Calculated properties

NiPt (space group R-3m), (0001) surface
functional: r2SCAN meta-GGA
adsorption energy of whole H2O in r2SCAN: -0.67 eV

HfGe2MoTe3O2F16 (space group C2), neutral Te vacancy, Te-rich
functional: r2SCAN+rVV10
formation energy: 1.67 eV

ScRhTe (space group P63mc), (11-22) surface
functional: r2SCAN meta-GGA
surface energy: 0.87 J/m²

Ni2Nb9S6 (space group P-62m)
functional: r2SCAN+rVV10
formation energy: -0.90 eV per atom

Nb7C3N6 (space group P-31m), rich: N
functional: r2SCAN meta-GGA
surface energy of the lowest termination of the easiest face at the N-rich limit: 1.14 J/m²
work function of the lowest termination of the easiest face at the N-rich limit: 4.95 eV

CoGa2N3 (space group P-4m2), (001)-oriented surface
functional: r2SCAN meta-GGA
surface energy: 1.76 J/m²

Zn23Be2S24 (space group Cm)
functional: r2SCAN meta-GGA
bulk modulus: 75 GPa

SrLaCuS3 (space group Pnma), (101) surface
functional: r2SCAN meta-GGA
surface energy: 0.66 J/m²

K2Mo2O7 (space group C2/m)
functional: HSE06 hybrid DFT
calculated band gap: 5.52 eV

Y3GaN (space group Pm-3m)
functional: r2SCAN+rVV10
calculated band gap: 0.00 eV

TiTa2 (space group P42/mnm), (221) surface
functional: r2SCAN meta-GGA
surface energy: 2.49 J/m²

YCu2O4 (space group C2/c)
functional: r2SCAN+U
calculated least direct gap: 0.84 eV

BaAc3Cu2N4 (space group Amm2), compare: mixture
functional: RPBE against the same mixture relaxed again
energy in RPBE above the mixture of its competing phases: 57 meV per atom

Ti2TaNb2O7(PO4)3 (space group P1)
functional: r2SCAN meta-GGA
bulk modulus: 122 GPa

TaO(AsO4) (space group P4/n)
functional: HSE06 hybrid DFT
volume: 12.6 Å³ per atom

TiO(CO3) (space group P212121)
functional: r2SCAN meta-GGA
formation energy: -2.30 eV per atom

Ba5Bi2O2 (space group Pnma), (010)-oriented surface
functional: r2SCAN+rVV10
ionization potential: 2.05 eV

K4CaSi2S6 (space group C2)
functional: HSE06 hybrid DFT
formation energy: -1.36 eV per atom

CrRhO3 (space group R3c)
functional: HSE06 hybrid DFT
largest atomic moment: 2.44 μB
magnetisation: 0.70 T
lead of parallel spins over the best other order: 5 meV per magnetic atom

InGa3Ge2S2 (space group P2221)
functional: r2SCAN meta-GGA
volume: 23.4 Å³ per atom

Hf2NbC2N (space group Immm)
functional: r2SCAN meta-GGA
formation energy: -1.21 eV per atom

CdZn2Sn3N6 (space group P31m)
functional: r2SCAN+rVV10
volume: 12.6 Å³ per atom

LiZn3InS5 (space group C2)
functional: HSE06 hybrid DFT
calculated band gap: 2.88 eV

Ga2P2HF (space group Pmn21)
functional: r2SCAN+rVV10
density: 3.46 g/cm³
cohesive energy: 3.60 eV/atom

cubic CuFe2O4 (space group Fd-3m)
functional: r2SCAN meta-GGA
formation energy: -1.31 eV per atom
observed: CuFe2O4 (phase not stated): formation enthalpy -230.69 kcal/mol (single crystal, 298 K)

Ba32Ga12O (space group P1)
functional: r2SCAN+rVV10
bulk modulus: 16 GPa

Sr2ZrGeO6 (space group Ima2)
functional: r2SCAN meta-GGA
formation energy: -2.99 eV per atom

Mo3GaB3 (space group Cmcm)
functional: r2SCAN meta-GGA
bulk modulus: 270 GPa

CsTlSr2TiNb2O10 (space group Cc)
functional: r2SCAN meta-GGA
volume: 15.0 Å³ per atom

BaAc2GeSe2 (space group Pmma)
functional: r2SCAN+rVV10
formation energy: -1.87 eV per atom

AgHfF7 (space group P21)
functional: r2SCAN+rVV10
bulk modulus: 46 GPa

MgBe3TeSe3 (space group Pmn21), face: (1 0 0), atoms: as cut
functional: a search for surface states (r2SCAN)
calculated gap at the face: 2.71 eV